a-SiO2 with an OH site density of 4.1 sites/nm², reaction O-H* + MoOCl4 → O-MoOCl3* + HCl, lateral cell area 1.45 nm², under 10 Pa of gas
functional: transition-state theory on rev-vdW-DF2//r2SCAN+rVV10
remark: not checked against measurements; one patch of a glass that a learned potential made; the slab has a lower form
Arrhenius activation energy of desorption of the gaseous product (250 °C): 0.35 eV
log10 of the rate constant of desorption of the gaseous product in s⁻¹ (250 °C): 12.5

a-InGaZnO4 (cooling rate 270 K/ps), O atom (neighbours Ga at 1.81 Å (which has 3 O), Zn at 1.98 Å (4 O), In at 2.12 Å (5 O); 2.85 Å from the defect) at an O vacancy (charge +1; the missing O was bonded to 1 In, 1 Ga and 2 Zn; nearest metals Ga at 1.9 Å, In at 2.2 Å, Zn at 2.4 Å, Zn at 2.6 Å and Ga at 3.4 Å)
functional: HSE06 on r2SCAN geometries
remark: not checked against measurements; a learned potential made the glass; this form is never the stable one in HSE06
isotropic ¹⁷O hyperfine coupling: -43.7 MHz
principal ¹⁷O hyperfine value (smallest in size): -33.2 MHz
principal ¹⁷O hyperfine value (middle in size): -34.0 MHz
principal ¹⁷O hyperfine value (largest in size): -63.8 MHz

W(CO)6 on hydroxylated m-HfO2(-111) (2.3 terminal OH, 2.3 bridging OH, 2.3 H2O per nm²), 0.76 intact molecules per nm²
functional: r2SCAN+rVV10
net Bader charge on the adsorbate: -0.01 e
vacuum level shift on adsorption: -0.31 eV

adlayer of tmm on Ru(10-15), 1.35 nm² cell, tmm: trimethylenemethane
functional: rev-vdW-DF2
work function (0.7 per nm²): 4.56 eV
mean Bader charge per adsorbate (0.7 per nm²): -0.42 e
work function (1.5 per nm²): 4.35 eV
mean Bader charge per adsorbate (1.5 per nm²): -0.41 e
work function (3.0 per nm²): 4.15 eV
mean Bader charge per adsorbate (3.0 per nm²): -0.47 e